[r2SCAN] triclinic Ag₅Te₄ (No. 2): Drude plasma energy ħΩ_p = 2.53 eV, root-mean-square Fermi velocity = 4.47 ×10⁵ m/s, interconnect figure of merit ρλ = 36.3 ×10⁻¹⁶ Ω m², smallest intraband plasma frequency = 1.97 eV, highest plasma frequency ωp in any direction = 2.98 eV, product of resistivity and electron mean free path along the most favourable axis = 26.4 ×10⁻¹⁶ Ω m²
[r2SCAN] cubic Rh₂AuIn (No. 225): Drude plasma energy ħΩ_p = 5.02 eV, root-mean-square Fermi velocity = 3.80 ×10⁵ m/s, interconnect figure of merit ρλ = 9.28 ×10⁻¹⁶ Ω m², transport spin polarization = 2 %
[r2SCAN] Y2Sc (I4/mmm): Drude plasma energy ħΩ_p = 2.68 eV, root-mean-square Fermi velocity = 2.83 ×10⁵ m/s, interconnect figure of merit ρλ = 20.8 ×10⁻¹⁶ Ω m², smallest intraband plasma frequency = 1.55 eV, highest plasma frequency ωp in any direction = 3.10 eV, product of resistivity and electron mean free path along the most favourable axis = 15.9 ×10⁻¹⁶ Ω m²
[r2SCAN] tetragonal Ti₂Co₂Pt₂ZnAl (No. 115): Drude plasma energy ħΩ_p = 2.90 eV, root-mean-square Fermi velocity = 3.62 ×10⁵ m/s, interconnect figure of merit ρλ = 22.1 ×10⁻¹⁶ Ω m², smallest intraband plasma frequency = 2.74 eV, highest plasma frequency ωp in any direction = 2.98 eV, product of resistivity and electron mean free path along the most favourable axis = 21.5 ×10⁻¹⁶ Ω m²
[r2SCAN] orthorhombic Ba₄PdAg₃ (No. 25): Drude plasma energy ħΩ_p = 3.08 eV, root-mean-square Fermi velocity = 4.28 ×10⁵ m/s, interconnect figure of merit ρλ = 23.7 ×10⁻¹⁶ Ω m², smallest intraband plasma frequency = 2.14 eV, highest plasma frequency ωp in any direction = 3.59 eV, product of resistivity and electron mean free path along the most favourable axis = 18.3 ×10⁻¹⁶ Ω m²
[r2SCAN] orthorhombic ZrCoAs (No. 62): Drude plasma energy ħΩ_p = 0.90 eV, root-mean-square Fermi velocity = 1.61 ×10⁵ m/s, interconnect figure of merit ρλ = 109 ×10⁻¹⁶ Ω m², smallest intraband plasma frequency = 0.82 eV, highest plasma frequency ωp in any direction = 0.97 eV, product of resistivity and electron mean free path along the most favourable axis = 91.7 ×10⁻¹⁶ Ω m²
[r2SCAN] Y2Ag4Zn3 (Fmmm): Drude plasma energy ħΩ_p = 4.85 eV, root-mean-square Fermi velocity = 5.89 ×10⁵ m/s, interconnect figure of merit ρλ = 13.3 ×10⁻¹⁶ Ω m², smallest intraband plasma frequency = 4.56 eV, highest plasma frequency ωp in any direction = 5.24 eV, product of resistivity and electron mean free path along the most favourable axis = 11.6 ×10⁻¹⁶ Ω m²
[r2SCAN] cubic ZrNi₄Cu (No. 216): Drude plasma energy ħΩ_p = 3.81 eV, root-mean-square Fermi velocity = 3.44 ×10⁵ m/s, interconnect figure of merit ρλ = 11.9 ×10⁻¹⁶ Ω m²
[r2SCAN] orthorhombic Nd₂Co₃Ga₉ (No. 63): Drude plasma energy ħΩ_p = 2.70 eV, root-mean-square Fermi velocity = 3.35 ×10⁵ m/s, interconnect figure of merit ρλ = 24.2 ×10⁻¹⁶ Ω m², smallest intraband plasma frequency = 2.12 eV, highest plasma frequency ωp in any direction = 2.98 eV, product of resistivity and electron mean free path along the most favourable axis = 19.9 ×10⁻¹⁶ Ω m²
[r2SCAN] Tm3PbC (Pm-3m): Drude plasma energy ħΩ_p = 3.53 eV, root-mean-square Fermi velocity = 5.02 ×10⁵ m/s, interconnect figure of merit ρλ = 20.2 ×10⁻¹⁶ Ω m²
[r2SCAN] B2 ErZn (No. 221): Drude plasma energy ħΩ_p = 4.68 eV, root-mean-square Fermi velocity = 4.60 ×10⁵ m/s, interconnect figure of merit ρλ = 11.1 ×10⁻¹⁶ Ω m²
[r2SCAN] monoclinic Sr₃ZnGa₃ (No. 12): Drude plasma energy ħΩ_p = 2.61 eV, root-mean-square Fermi velocity = 3.30 ×10⁵ m/s, interconnect figure of merit ρλ = 25.7 ×10⁻¹⁶ Ω m², smallest intraband plasma frequency = 1.95 eV, highest plasma frequency ωp in any direction = 3.40 eV, product of resistivity and electron mean free path along the most favourable axis = 15.8 ×10⁻¹⁶ Ω m²
[r2SCAN] orthorhombic Ba₃Ga₄Sn₄ (No. 71): Drude plasma energy ħΩ_p = 3.42 eV, root-mean-square Fermi velocity = 6.40 ×10⁵ m/s, interconnect figure of merit ρλ = 31.0 ×10⁻¹⁶ Ω m², smallest intraband plasma frequency = 1.79 eV, highest plasma frequency ωp in any direction = 4.02 eV, product of resistivity and electron mean free path along the most favourable axis = 22.8 ×10⁻¹⁶ Ω m²
[r2SCAN] monoclinic Pd₃Bi₂Se (No. 15): Drude plasma energy ħΩ_p = 3.46 eV, root-mean-square Fermi velocity = 5.08 ×10⁵ m/s, interconnect figure of merit ρλ = 22.1 ×10⁻¹⁶ Ω m², smallest intraband plasma frequency = 2.60 eV, highest plasma frequency ωp in any direction = 4.19 eV, product of resistivity and electron mean free path along the most favourable axis = 16.3 ×10⁻¹⁶ Ω m²
[r2SCAN] CaAu (Cmcm): Drude plasma energy ħΩ_p = 4.80 eV, root-mean-square Fermi velocity = 5.84 ×10⁵ m/s, interconnect figure of merit ρλ = 14.3 ×10⁻¹⁶ Ω m², smallest intraband plasma frequency = 3.92 eV, highest plasma frequency ωp in any direction = 5.85 eV, product of resistivity and electron mean free path along the most favourable axis = 10.4 ×10⁻¹⁶ Ω m²
[r2SCAN] monoclinic Sr₂InHfO₆ (No. 14): Drude plasma energy ħΩ_p = 1.24 eV, root-mean-square Fermi velocity = 1.11 ×10⁵ m/s, interconnect figure of merit ρλ = 39.3 ×10⁻¹⁶ Ω m², smallest intraband plasma frequency = 1.20 eV, highest plasma frequency ωp in any direction = 1.29 eV, product of resistivity and electron mean free path along the most favourable axis = 38.1 ×10⁻¹⁶ Ω m²
[r2SCAN] tetragonal YPd₂GaSi (No. 129): Drude plasma energy ħΩ_p = 5.05 eV, root-mean-square Fermi velocity = 5.87 ×10⁵ m/s, interconnect figure of merit ρλ = 11.9 ×10⁻¹⁶ Ω m², smallest intraband plasma frequency = 3.91 eV, highest plasma frequency ωp in any direction = 5.53 eV, product of resistivity and electron mean free path along the most favourable axis = 9.77 ×10⁻¹⁶ Ω m²
[r2SCAN] orthorhombic CaMgPb (No. 62): Drude plasma energy ħΩ_p = 0.44 eV, root-mean-square Fermi velocity = 2.40 ×10⁵ m/s, interconnect figure of merit ρλ = 686 ×10⁻¹⁶ Ω m², smallest intraband plasma frequency = 0.36 eV, highest plasma frequency ωp in any direction = 0.50 eV, product of resistivity and electron mean free path along the most favourable axis = 610 ×10⁻¹⁶ Ω m²
[r2SCAN] tetragonal Au₅Zn₄In (No. 123): Drude plasma energy ħΩ_p = 7.97 eV, root-mean-square Fermi velocity = 13.1 ×10⁵ m/s, interconnect figure of merit ρλ = 10.5 ×10⁻¹⁶ Ω m², smallest intraband plasma frequency = 7.40 eV, highest plasma frequency ωp in any direction = 8.24 eV, product of resistivity and electron mean free path along the most favourable axis = 10.0 ×10⁻¹⁶ Ω m²
[r2SCAN] tetragonal MgRhAg₂ (No. 123): Drude plasma energy ħΩ_p = 5.30 eV, root-mean-square Fermi velocity = 6.12 ×10⁵ m/s, interconnect figure of merit ρλ = 11.9 ×10⁻¹⁶ Ω m², smallest intraband plasma frequency = 5.07 eV, highest plasma frequency ωp in any direction = 5.41 eV, product of resistivity and electron mean free path along the most favourable axis = 11.6 ×10⁻¹⁶ Ω m²
[r2SCAN] TiNb5 (C2/m): Drude plasma energy ħΩ_p = 5.26 eV, root-mean-square Fermi velocity = 3.43 ×10⁵ m/s, interconnect figure of merit ρλ = 6.73 ×10⁻¹⁶ Ω m², smallest intraband plasma frequency = 4.81 eV, highest plasma frequency ωp in any direction = 5.73 eV, product of resistivity and electron mean free path along the most favourable axis = 5.86 ×10⁻¹⁶ Ω m²
[r2SCAN] hexagonal LaPt₂Ga (No. 194): Drude plasma energy ħΩ_p = 4.92 eV, root-mean-square Fermi velocity = 6.57 ×10⁵ m/s, interconnect figure of merit ρλ = 14.4 ×10⁻¹⁶ Ω m², smallest intraband plasma frequency = 4.11 eV, highest plasma frequency ωp in any direction = 5.28 eV, product of resistivity and electron mean free path along the most favourable axis = 12.9 ×10⁻¹⁶ Ω m²
[r2SCAN] Fe2Pd3Ag (P4/mmm): Drude plasma energy ħΩ_p = 6.34 eV, root-mean-square Fermi velocity = 5.64 ×10⁵ m/s, interconnect figure of merit ρλ = 8.79 ×10⁻¹⁶ Ω m², smallest intraband plasma frequency = 5.99 eV, highest plasma frequency ωp in any direction = 6.50 eV, product of resistivity and electron mean free path along the most favourable axis = 7.64 ×10⁻¹⁶ Ω m²
[r2SCAN] tetragonal Ti₅Co₃ (No. 123): Drude plasma energy ħΩ_p = 3.60 eV, root-mean-square Fermi velocity = 3.35 ×10⁵ m/s, interconnect figure of merit ρλ = 13.3 ×10⁻¹⁶ Ω m², smallest intraband plasma frequency = 2.72 eV, highest plasma frequency ωp in any direction = 3.97 eV, product of resistivity and electron mean free path along the most favourable axis = 11.0 ×10⁻¹⁶ Ω m²
[r2SCAN] Ta2Mn3Ni (R-3m): Drude plasma energy ħΩ_p = 2.19 eV, root-mean-square Fermi velocity = 1.73 ×10⁵ m/s, interconnect figure of merit ρλ = 19.4 ×10⁻¹⁶ Ω m², smallest intraband plasma frequency = 2.14 eV, highest plasma frequency ωp in any direction = 2.22 eV, product of resistivity and electron mean free path along the most favourable axis = 19.1 ×10⁻¹⁶ Ω m²
[r2SCAN] EuCuOSe (P4/nmm): Drude plasma energy ħΩ_p = 1.39 eV, root-mean-square Fermi velocity = 1.18 ×10⁵ m/s, interconnect figure of merit ρλ = 38.1 ×10⁻¹⁶ Ω m², smallest intraband plasma frequency = 0.81 eV, highest plasma frequency ωp in any direction = 1.60 eV, product of resistivity and electron mean free path along the most favourable axis = 30.4 ×10⁻¹⁶ Ω m²
[r2SCAN] tetragonal Mn₂Co₂Ni₂InGa (No. 115): Drude plasma energy ħΩ_p = 5.26 eV, root-mean-square Fermi velocity = 6.89 ×10⁵ m/s, interconnect figure of merit ρλ = 13.3 ×10⁻¹⁶ Ω m², smallest intraband plasma frequency = 5.25 eV, highest plasma frequency ωp in any direction = 5.27 eV, product of resistivity and electron mean free path along the most favourable axis = 13.1 ×10⁻¹⁶ Ω m²
[r2SCAN] orthorhombic BaAg₂ZnGa (No. 44): Drude plasma energy ħΩ_p = 4.53 eV, root-mean-square Fermi velocity = 6.01 ×10⁵ m/s, interconnect figure of merit ρλ = 15.9 ×10⁻¹⁶ Ω m², smallest intraband plasma frequency = 3.50 eV, highest plasma frequency ωp in any direction = 5.05 eV, product of resistivity and electron mean free path along the most favourable axis = 12.8 ×10⁻¹⁶ Ω m²
[r2SCAN] Cu3Ag (C2/m): Drude plasma energy ħΩ_p = 8.13 eV, root-mean-square Fermi velocity = 10.8 ×10⁵ m/s, interconnect figure of merit ρλ = 8.27 ×10⁻¹⁶ Ω m², smallest intraband plasma frequency = 7.85 eV, highest plasma frequency ωp in any direction = 8.40 eV, product of resistivity and electron mean free path along the most favourable axis = 7.50 ×10⁻¹⁶ Ω m²
[r2SCAN] tetragonal YSc₂MgC (No. 123): Drude plasma energy ħΩ_p = 2.37 eV, root-mean-square Fermi velocity = 2.67 ×10⁵ m/s, interconnect figure of merit ρλ = 24.6 ×10⁻¹⁶ Ω m², smallest intraband plasma frequency = 1.53 eV, highest plasma frequency ωp in any direction = 2.70 eV, product of resistivity and electron mean free path along the most favourable axis = 19.2 ×10⁻¹⁶ Ω m²
[r2SCAN] tetragonal MoPd₆Al (No. 123): Drude plasma energy ħΩ_p = 2.88 eV, root-mean-square Fermi velocity = 3.35 ×10⁵ m/s, interconnect figure of merit ρλ = 22.2 ×10⁻¹⁶ Ω m², smallest intraband plasma frequency = 1.79 eV, highest plasma frequency ωp in any direction = 3.29 eV, product of resistivity and electron mean free path along the most favourable axis = 17.5 ×10⁻¹⁶ Ω m²
[r2SCAN] orthorhombic dicobalt germanide (Co₂Ge) (No. 62): Drude plasma energy ħΩ_p = 3.25 eV, root-mean-square Fermi velocity = 2.84 ×10⁵ m/s, interconnect figure of merit ρλ = 15.7 ×10⁻¹⁶ Ω m², smallest intraband plasma frequency = 2.81 eV, highest plasma frequency ωp in any direction = 3.74 eV, product of resistivity and electron mean free path along the most favourable axis = 11.7 ×10⁻¹⁶ Ω m²